NbAu2(11-20) (P6/mmm) on BaSnO3(100) (Pm-3m) by r2SCAN+rVV10 (remark: this method failed a lab check: work of separation) => interface separation energy 2.67 J m-2